Computed values

Task: estimate the Boltzmann equation in the hybrid HSE06 result for Cu2LaO4 in C2/c, no. 15 (remark: without scattering by spins, k-mesh untested).
Answer: HSE06 anisotropy ratio (max/min) of the lattice thermal conductivity at 300 K 1.3, phonon thermal conductivity κph at 300 K in the direction of poorest heat conduction, calculated with HSE06 10.04 W/(m·K) and direction-averaged lattice thermal conductivity κ_lat at 300 K from the HSE06 phonon BTE 11.41 W/(m·K)

Q: What does Boltzmann equation in the hybrid HSE06 give for CuGeIr3NaSb2SnTa3 in R3m, no. 160 (remark: without scattering by electrons)?
A: The HSE06 anisotropy ratio (max/min) of the lattice thermal conductivity at 300 K is 10.3, the phonon thermal conductivity κph at 300 K in the direction of poorest heat conduction, calculated with HSE06 is 0.21 W/(m·K) and the direction-averaged lattice thermal conductivity κ_lat at 300 K from the HSE06 phonon BTE is 1.48 W/(m·K).

Q: What does Boltzmann equation in the hybrid HSE06 give for F3MgO3SnV in Pca21, no. 29 (remark: without scattering by spins)?
A: The HSE06 anisotropy ratio (max/min) of the lattice thermal conductivity at 300 K is 2.1, the phonon thermal conductivity κph at 300 K in the direction of poorest heat conduction, calculated with HSE06 is 4.81 W/(m·K) and the direction-averaged lattice thermal conductivity κ_lat at 300 K from the HSE06 phonon BTE is 7.72 W/(m·K).

Task: estimate the Boltzmann equation in the hybrid HSE06 result for Gd2WO6 in P212121 (remark: without scattering by spins).
Answer: HSE06 anisotropy ratio (max/min) of the lattice thermal conductivity at 300 K 1, phonon thermal conductivity κph at 300 K in the direction of poorest heat conduction, calculated with HSE06 2.95 W/(m·K) and direction-averaged lattice thermal conductivity κ_lat at 300 K from the HSE06 phonon BTE 2.99 W/(m·K)